Simulation summary

monoclinic CoCaSrN2 (C2/m) by r²SCAN -> K0 52 GPa